HSE06 run on YC in F-43m finished: cell volume per atom = 20.0 A^3/atom
r2SCAN run on TaNbCN in R-3m, +3.6% uniaxial deformation along [0001] finished: cell volume per atom = 11.2 A^3/atom
PET-OMat-S (machine-learned potential) run on Pd7Ge in Fm-3m finished: bulk modulus = 160 GPa
HISS run on La4Zn4Al3In in Pm, -2.25% uniaxial deformation along [100] finished: computed VBM–CBM gap = 0.00 eV
PBEsol+SOC run on NaCl-type ScBi finished: density of states within about 0.4 eV of the Fermi energy = 0.260 states/eV per atom
r2SCAN run on In5GaN3As3 in P3m1, under an applied pressure of 10 GPa finished: a-axis lattice constant = 3.453 angstrom, unit-cell parameter c = 18.25 angstrom, D_calc = 8.020 g/cm^3, mean NN distance = 2.446 angstrom, d_min(N–first shell) = 2.316 angstrom, distance from nitrogen to the furthest atom in its first coordination sphere = 2.380 angstrom
HSE06 run on TaNbWMo in F-43m finished: density of states within about 0.4 eV of the Fermi energy = 0.640 states/eV per atom
vdW-DF run on MoRh3Pt4 in I4/mmm finished: computed VBM–CBM gap = 0.00 eV
Stillinger-Weber (force field) run on Cd3HgSe4 in Pm, -1.2% biaxial strain in the (100) plane finished: cell volume per atom = 27.3 A^3/atom
MACE-MPA-0 (machine-learned potential) run on V2CrRh9 in P4/mmm, in the unit cell of V2CrCo9 finished: bulk modulus = 784 GPa
r2SCAN run on PbHgSeTe in P3m1 (remark: doubtful: the gap is so narrow that the bands may be inverted) finished: m_h* (harmonic average over directions) = 0.392 mₑ
PBEsol run on SrGaP2O8 in C2/m finished: density of states within about 0.4 eV of the Fermi energy = 0.632 states/eV per atom
LDA run on RuCo3Ag in R3m, under an applied pressure of 4 GPa finished: density of states within about 0.2 eV of the Fermi energy = 1.248 states/eV per atom, spin polarisation of the electronic states near the Fermi level = -33.43 %, highest spin magnetic moment among all atomic sites = 1.646 μB
HSE06+D3 run on SbSe2 in C2/m, ε_biax = +3% in the (001) plane finished: cell volume per atom = 29.7 A^3/atom
r2SCAN run on AgGa2PSe2 in I-4m2 finished: effective mass of electrons = 0.10 mₑ
HSE06 run on Sr3MnN3 in P6_3/m, ε_biax = +0.5% in the (0001) plane finished: highest spin magnetic moment among all atomic sites = 1.842 μB
r2SCAN run on TiMnPd6 in P4/mmm finished: magnetization M = 0.58 μB per atom
PBEsol run on Sc3InN2 in P63/mmc finished: density of states within about 0.4 eV of the Fermi energy = 0.353 states/eV per atom
LDA+SOC run on Zr2WC2 in P4/mbm finished: enthalpy of formation = -0.36 eV/atom
SevenNet-l3i5 (machine-learned potential) run on BaCoZn3 in Pm-3m finished: enthalpy of formation = -0.07 eV/atom
r2SCAN+D3(BJ) run on C2H6Hg in P21/c, at 1.5 GPa finished: a-axis lattice constant = 3.701 angstrom, unit-cell parameter c = 6.806 angstrom, D_calc = 4.515 g/cm^3, mean NN distance = 1.201 angstrom, d_min(Hg–first shell) = 2.099 angstrom, distance from mercury to the furthest atom in its first coordination sphere = 2.099 angstrom
PET-OMAD-S (machine-learned potential) run on SrN6 in P2_1/m, +1% uniaxial deformation along [100] finished: E_strain = 0.298 meV/atom, σ (uniaxial, tension positive) = 0.665 GPa
SCAN0 run on PdGa2F8 in C2/m finished: computed E_g^dir = 4.024 eV
rVV10 run on C20H18F2N2O4 in P-1, under an applied pressure of 1 GPa finished: distance from oxygen to the furthest atom in its first coordination sphere = 1.268 angstrom, volume strain ε_V = -4.847 %